Crystal  Space group  Case  Functional  Remark  Result
the gas-phase ion-pair formation e⁻ + Ge2H6 → GeH2(GeH3)⁺ + H⁻ + e⁻  -  -  CCSD(T)//ωB97X-D3(BJ)  not checked against measurements  reaction threshold energy from thermochemistry at 0 K 10.25 eV
Sn-for-S substitution in suspended single-layer SnS with puckered (phosphorene-like) structure  -  -  DFT-HSE06  an unsure charge correction; such values missed their lab check  (-2/-1) defect level above the top of the valence band 1.97 eV; (-2/-1) defect level below the bottom of the conduction band 0.26 eV; charge-state transition energy E(-1/-2) on the absolute vacuum scale -3.24 eV
O⁻ formation from gas-phase TaO2Br⁻ by neutral loss of TaOBr  -  -  ωB97M-V//ωB97X-D3(BJ)  not checked against measurements; a ground state's spin is unsure  ΔE_diss(0 K) 8.23 eV
C  Fd-3m  vanadium (V, which isn't a vacancy) on C's site  r²SCAN with HSE06 band edges  this method missed its lab check on levels  ZPL energy for hole capture by the -1 charge state 3.09 eV; reorganisation energy λ for hole capture by a centre of charge -1 0.06 eV; emission bandwidth at 300 K for hole capture by a center of charge -1 0.13 eV
bare Si(100) in the p(2×2) buckled-dimer reconstruction relative to OH-terminated amorphous Al2O3 (7.2 groups/nm²)  -  initial uptake of methylsilane with no inhibitor, precursor gas at 10 Pa  transition-state theory on rev-vdW-DF2//r²SCAN+rVV10 (no better than guessing on published processes)  this method missed its lab check on sticking probabilities; first steps on ideal surfaces, not a film's selectivity; one patch of a glass that a learned potential made; the limits are for a further step that takes 1 s or no time; the slab has a lower form; this approach missed its lab check on selectivity; uptake on Al2O3 may be too high; uptake on bare Si may be too low  lower limit of log₁₀[r_uptake(bare Si)/r_uptake(Al2O3)] at 600 °C 2.9; high end of the range of log10(rate of uptake on adsorbate-free Si / rate on Al2O3) at 600 °C 4.5
gaseous ScCl  -  name: scandium monochloride  B2GP-PLYP-D3(BJ)//ωB97X-D3(BJ)  not checked against measurements  vertical detachment energy of the anion 1.18 eV
ZrO2  Pca21  interstitial Zn  r²SCAN with HSE06 band edges  a lower state may be missing; such peaks were too low in GaN  Eem (radiative h⁺ capture, initial charge 0) 2.74 eV
gaseous Mg(NEtMe)(OH)  -  name: (ethylmethylamido)(hydroxo)magnesium  ωB97X-D3(BJ)  -  Mg Hirshfeld charge 0.67 e; Hirshfeld fragment charge q(NEtMe) -0.27 e; OH group charge (Hirshfeld) -0.40 e
β-Si3N4(0001) surface terminated with 6.0 NH2 and 6.0 NH per nm²  -  band of the bend of CH bonded to two C and Hf (the 5th highest in wavenumber of 5 such; 5 modes per cell) at the reacting site after the step N-H* + Hf(MeCp)2Me(OMe) → N-Hf(MeCp)2(OMe)* + CH4, 1.5 nm² surface cell  r²SCAN+rVV10  not checked against measurements; the product may have lower forms  per-cell infrared absorption intensity for light polarized normal to the surface 31 km/mol
bare W(110)  -  reaction [C8H18O3P]* + Mo(CO)6 → [C8H18O3P]Mo(CO)5* + CO at a full inhibitor layer of octylphosphonic acid (bound by OctPO3H2 → PC8H18O3* + ½ H2; 5.4 per nm²), less one molecule per cell,, 1.48 nm² cell  optB88-vdW//r²SCAN+rVV10  not checked against measurements; from a constrained structure, not a true saddle; the reference layer relaxed to a lower form  ΔETS (vs. separated reactants) 4.48 eV; activation energy from the adsorbed state 5.19 eV
initially bare Ge(100), with buckled dimers (p(2×2)), after adsorbing 3.1 O per nm²  -  removal of one surface atom as GeO(g), 1.28 nm² cell  RPBE//r²SCAN+rVV10  not checked against measurements; a rebuilt layer, which a real surface needn't reach; an upper bound  ΔE_rem (minimum over sites found, any ligands supplied by the surface) 1.70 eV
an isolated pair of neutral He and B atoms  -  lowest electronic state found, spin-unrestricted  scalar-relativistic r²SCAN  -  ⟨S²⟩ value at R = 1.2 Å 0.77; ⟨S²⟩ value at R = 1.3 Å 0.77; ⟨S²⟩ value at R = 1.4 Å 0.77; ⟨S²⟩ value at R = 1.5 Å 0.76; ⟨S²⟩ value at R = 1.6 Å 0.76; ⟨S²⟩ value at R = 1.8 Å 0.76
gas-phase dissociative ionization e⁻ + TiF4(thf) → TiF4 + THF⁺ + 2 e⁻  -  thf: tetrahydrofuran  B2GP-PLYP-D3(BJ)//ωB97X-D3(BJ)  not checked against measurements  reaction threshold energy from thermochemistry at 0 K 10.11 eV
TiBr4* + SiH3* → TiBr3* + SiH3Br* step on the (111) surface of C54-phase TiSi2 with Si termination  -  -  harmonic transition-state theory on rev-vdW-DF2  this method missed its lab check on barriers; a pose with a barely broken bond is lower  log10 kb (s⁻¹ per site, unit coverages) at 300 °C 9.5
CH2CH on the Al-terminated (100) surface of RuAl  -  -  rev-vdW-DF2  -  smallest bond length between C of the adsorbate and Al of the surface 2.00 angstrom; intra-adsorbate C–H bond length 1.10 angstrom; adsorbate C–C bond length 1.34 angstrom
[Ni(C6H6O7)(H2O)3] species in an aqueous medium  -  octahedral, triplet, ligand bound by 1 alcohol OH and 2 carboxyl O, protonated at carboxyl O and coordinated alcohol O; ligand, in any protonation state: citrate  ωB97M-V/SMD//B3LYP-D4 with 12 explicit outer waters  -  total IAO charge on the outer water molecules 0.16 e
Si on Ga's site with added H near the interface of amorphous Al2O3 on amorphous InGaZnO4  -  2.1 Å into the amorphous InGaZnO4 from interface 1  HISS  one site in one model; shallow levels aren't counted  thermodynamically stable charge state for all Fermi levels in the gap of amorphous InGaZnO4 2 e
a shorted capacitor of polar (Pca21) Hf0.5Zr0.5O2 (111) between W-ended WN(0001) electrodes  -  6 cation planes thick, ordered alloy, NiAs-type WN strained to fit the film, abrupt single-domain model, polarization counted from cubic fluorite, at the interface that the polarization points toward  r²SCAN+rVV10  not checked against measurements  d(outermost film cations–first electrode plane) 2.79 angstrom; vertical buckling in the electrode's terminating layer at the interface 0.17 angstrom; electrode Bader charge (half nearest the interface) 0.12 e/nm²; average net Bader charge of the outermost O in the film -1.30 e; maximum height of the film's O atoms above its outermost cation plane 1.20 angstrom
free film of layered hexagonal (P63/mmc) AlN  -  bare, from bulk and surface energies alone  LDA on r²SCAN+rVV10 geometries  the same calculation in r2SCAN+rVV10 missed its lab check  thickness below which it is more stable than the wurtzite (P63mc) phase (at that phase's density) 2.0 nm
polar o-phase of Hf0.5Zr0.5O2 (Pca2₁)  -  (001)-oriented film at +1% epitaxial strain, biaxial, one Hf16Zr16O64 special quasirandom structure, uniform switching through the Pbcm phase, oxygen ions passing through the cation planes  DFT-PBEsol  the same calculation in r2SCAN+rVV10 missed its lab check; real films switch at far lower fields  Ec,int from the path's maximum slope, forward direction 15.9 MV/cm; homogeneous-switching coercive field from the path's steepest slope, backward 15.9 MV/cm
bare TiN(100) slab  -  bis(cyclopentadienyl)ruthenium adsorbed on a full inhibitor layer of butanal (bound by butanal → C4H7O* + ½ H2; 5.6 per nm²), less one molecule per cell,, surface cell area 1.78 nm²  optB88-vdW//r²SCAN+rVV10  not checked against measurements  adsorption energy of the intact molecule, negative when bound -0.76 eV
C interstitial within a freestanding 2H-WS2 monolayer  -  -  r²SCAN+rVV10  the same atoms are lower as another defect; a charge between them is left out, and may be lower; an unsure charge correction; such values missed their lab check  (-2/0) defect level above the top of the valence band 2.59 eV; (-2/0) defect level below the bottom of the conduction band -0.62 eV; charge-state transition energy E(0/-2) on the absolute vacuum scale -3.36 eV
acid–base equilibrium [Au(H2O)4]³⁺ ⇌ H⁺ + [Au(OH)(H2O)3]²⁺ in aqueous medium  -  -  r²SCAN-D4/SMD//B3LYP-D4 with 12 explicit outer waters  the same calculation in ωB97M-V/SMD missed its lab check; the method's mean absolute error on like measurements is 2.6 log units  ionisation constant pKa at 25 °C -3.2
α-quartz SiO2  P3221  vacancy of Si, net spin 0 μB at charge 0 and 1 μB at charge -1, in a metastable form at charge -1  HISS  a lower electronic state was found; one charge is never the lowest (negative U); such values missed their lab check  Franck–Condon relaxation energy in charge state 0 after a vertical transition from charge state -1 4.22 eV
[Co(C6H5N3)(H2O)5]3+ in water  -  octahedral, singlet, ligand bound by 1 ring N, protonated at ring N; ligand, in any protonation state: benzotriazole  B3LYP-D4/C-PCM with 12 explicit outer waters  -  average distance between Co and the coordinating ring N of the ligand 1.923 angstrom; mean Co–O(water) bond distance 1.924 angstrom; number of H-bonds donated by the solute to the outer waters 10; number of H-bonds accepted from outer-shell waters 2
gaseous NbF4(NHMe)⁻  -  doublet, anion of: tetrafluoro(methylamido)niobium  ωB97X-D3(BJ)  -  maximum Hirshfeld spin population on a single F atom 0.05; Hirshfeld spin population on the methylamido ligand 0.05
amorphous HfO2 with 6.7 OH per nm², then modified (OH replaced by F: 0.8 per nm²)  -  recoil ejection of HfF from the surface, 1.19 nm² cell, 0 K, one simulation of a 15.4 eV kick along the outward normal to the whole HfF unit, which is anchored by 6 Hf-O bonds and whose Hf sits 1.67 Å below the top atom  r²SCAN molecular dynamics  may be off, as the trajectory didn't conserve energy well; the fragment may still share charge with the slab where its flight was stopped; a learned potential made the glass  maximum displacement magnitude among slab atoms when the HfF(OH)4 has just cleared the surface 1.10 angstrom
gaseous SiH2Br  -  name: bromosilyl radical  ωB97X-D3(BJ)  -  ZPVE 0.446 eV
4H-SiC  -  point defect Os_Si, quasi-cubic (k) Si site, total magnetic moment 1 μB for q = +1 and 0 μB for q = 0, metastable configuration for q = 0  HISS  this method missed its lab check  (0/+1) defect level above the top of the valence band 1.33 eV; (0/+1) defect level below the bottom of the conduction band 2.35 eV
gas-phase dissociative electron attachment e⁻ + Ti(OMe)4(OH2) → Ti(OMe)3(OH2) + OCH3⁻  -  -  B2GP-PLYP-D3(BJ)//ωB97X-D3(BJ)  not checked against measurements  reaction threshold energy from thermochemistry at 0 K 2.57 eV
ZnSe  F-43m, #216  interstitial H atom at an intrinsic stacking fault (ISF) on (111), charge state +1  DFT-r2SCAN  not checked against measurements  minimum segregation energy over sites in the planar fault, for the side of the polar fault on which the defect has the lower energy, negative if bound to the fault -0.048 eV
diamond cubic Si  Fd-3m  B on Si's site next to interstitial Cr, charge +1, spin 2, about Cs symmetry, nucleus: Si with 1 B at 2.09 Å and 3 Si at 2.39 Å, 4.32 Å from the atom with the most spin  DFT-HSE06  the isotropic part lacks core polarization  weakest principal silicon-29 hyperfine coupling -8.16 MHz; ²⁹Si principal hyperfine coupling constant (intermediate in magnitude) -8.26 MHz; largest-magnitude principal value of the ²⁹Si hyperfine tensor -9.36 MHz